First-principles data

formula  symmetry  case  theory  remark  result
CaO8P2Ti  C2/m, No. 12  Va_P^× center, 36-atom supercell  HSE06 hybrid DFT  -  mean outward displacement of first-shell atoms from the defect site -0.318 Å; maximum host-atom displacement 1.590 Å
ordered Ga0.75Al0.25As  R3m, No. 160  Va_Al^× center (site 1 of 2), 48-atom supercell  r2SCAN meta-GGA  -  mean outward displacement of first-shell atoms from the defect site -0.193 Å; maximum host-atom displacement 0.210 Å
Y4Ge7  P21  neutral Ge vacancy (site 3 of 4), 44-atom cell  r2SCAN meta-GGA  doubtful: the result may have an error that comes from the set-up or the analysis  mean outward displacement of first-shell atoms from the defect site -0.217 Å
K4PtP2  R-3m  neutral Pt-on-P antisite, 28-atom cell  r2SCAN meta-GGA  -  mean outward displacement of first-shell atoms from the defect site 0.130 Å; maximum host-atom displacement 0.130 Å
Sc3Y5  P4mm, No. 99  Sc_Y^× center (site 2 of 4), 32-atom supercell  r2SCAN meta-GGA  -  mean outward displacement of first-shell atoms from the defect site -0.042 Å; maximum host-atom displacement 0.063 Å
NiTeO4  P-1  neutral O vacancy (next to 2 Ni and 1 Te), 36-atom cell  r2SCAN meta-GGA  -  mean outward displacement of first-shell atoms from the defect site 0.085 Å; maximum host-atom displacement 0.271 Å
Ga4AlP3Sb2  Cm  neutral P-on-Ga antisite (site 2 of 4), 30-atom cell  r2SCAN meta-GGA  -  mean outward displacement of first-shell atoms from the defect site 0.058 Å; maximum host-atom displacement 0.263 Å
CoTi4Zn3  P4/mmm, No. 123  Va_Ti^× center (next to 4 Co, 6 Ti and 4 Zn), 32-atom supercell  r2SCAN meta-GGA  -  mean outward displacement of first-shell atoms from the defect site -0.122 Å; maximum host-atom displacement 1.333 Å
Y2Ir3PtSi4  P-4m2  neutral Ir vacancy (4-fold site), 30-atom cell  r2SCAN meta-GGA  -  mean outward displacement of first-shell atoms from the defect site -0.008 Å; maximum host-atom displacement 0.070 Å
KBa2O6I  R-3  neutral K-on-Ba antisite, 30-atom cell  r2SCAN meta-GGA  -  mean outward displacement of first-shell atoms from the defect site 0.059 Å; maximum host-atom displacement 0.080 Å
AlIn2Sc3  P4/mmm, No. 123  Va_Sc^× center (next to 8 In and 4 Sc), 24-atom supercell  r2SCAN meta-GGA  -  mean outward displacement of first-shell atoms from the defect site -0.031 Å; maximum host-atom displacement 0.047 Å
IrRu5V2  Amm2, No. 38  Va_Ir^× center, 32-atom supercell  r2SCAN meta-GGA  -  mean outward displacement of first-shell atoms from the defect site -0.020 Å; maximum host-atom displacement 0.128 Å
SrTi2O5  C2  neutral O vacancy (site 5 of 8), 48-atom cell  HSE06 hybrid DFT  -  mean outward displacement of first-shell atoms from the defect site 0.087 Å; maximum host-atom displacement 0.443 Å
CoCu5Ni2  Pm, No. 6  Va_Ni^× center (next to 1 Co, 7 Cu and 4 Ni), 32-atom supercell  r2SCAN meta-GGA  -  mean outward displacement of first-shell atoms from the defect site -0.017 Å; maximum host-atom displacement 0.056 Å
GaGe4La2Zn3  P-4m2, No. 115  Va_La^× center, 30-atom supercell  r2SCAN meta-GGA  -  mean outward displacement of first-shell atoms from the defect site -0.038 Å; maximum host-atom displacement 0.165 Å
ZrNi5Al4  P4/mmm  neutral Ni vacancy (site 3 of 3), 40-atom cell  r2SCAN meta-GGA  doubtful: the result may have an error that comes from the set-up or the analysis  mean outward displacement of first-shell atoms from the defect site -0.021 Å